[DD-r²SCANH] SrAgP [P6_3/mmc, No. 194], Ca substitutional on Sr, 1 of 18 replaced: theoretical largest gap near EF = 1.064 eV, theoretical energy of the lowest unoccupied state relative to the highest occupied state = 1.064 eV